DFT results

r2SCAN+rVV10 gives CsNbW2Se6 (#189) a theoretical density of 6.51 g/cm3, a decomposition energy (negative if stable) of -25 meV atom⁻¹ and a cohesive energy of the solid of 4.95 eV per atom.

r2SCAN+U gives CaYMoO4 (#74) a theoretical density of 4.68 g/cm3 and a decomposition energy (negative if stable) of 49 meV atom⁻¹.